crystal	space group	functional	energy of formation [eV/atom]	observed
SnAlP14	Pnma	r2SCAN meta-GGA	-0.05	-
Ti2Mn2Ir2AlSi	P-4m2	r2SCAN meta-GGA	-0.73	-
AgSb2Te4	R-3m	r²SCAN+rVV10	-0.11	-
ScSrBS4	P2_1/m	r2SCAN meta-GGA	-1.63	-
Ga2AgCu	R3m	r2SCAN meta-GGA	0.04	-
GaSb (gallium antimonide)	R-3m	r²SCAN+rVV10	-0.12	GaSb (zincblende, F-43m): formation enthalpy = -44 kJ/mol (298 K)
Pt3GeBi2	Cmcm	r2SCAN meta-GGA	-0.31	-
Ni3Cu4Au2	C2/m	r2SCAN meta-GGA	0.04	-
Al12NbZr3	P4mm	r2SCAN meta-GGA	-0.49	-
Ga5Zn5Ag2	C2/m	r2SCAN meta-GGA	0.10	-
V2LiBr6	P-31m	r²SCAN+U+rVV10	-1.22	-
Y2RuGe2	C2/m	r2SCAN meta-GGA	-0.88	-
Fe2AuAl	P4mm	r2SCAN meta-GGA	-0.15	-
In8Ag3La3	Immm	r2SCAN meta-GGA	-0.49	-
TiNp2Li3S6	C2/m	r2SCAN meta-GGA	-1.78	-
CrCdCs2Br6	I4/mmm	r²SCAN+U+rVV10	-1.45	-
SrGeN	P4/nmm	r2SCAN meta-GGA	-0.68	-
Ba4BiAsCl2	P2/m	r²SCAN+rVV10	-1.92	-
Al3Zn4	P-1	r2SCAN meta-GGA	0.04	-
SnAuHf6	Pm-3	r2SCAN meta-GGA	-0.28	-
Hf4ZnN3	P6_3/mmc	r2SCAN meta-GGA	-1.47	-
Bi4La5Te	Immm	r²SCAN+rVV10	-1.43	-
Sn2In2LaBa	P-3m1	r2SCAN meta-GGA	-0.70	-
ordered MgBr0.5Cl1.5	R-3m	r²SCAN+rVV10	-2.10	-